Computed values

Task: estimate the rev-vdW-DF2 result for Ti2NCl2 MXene.
Answer: net moment 0.00 μB/atom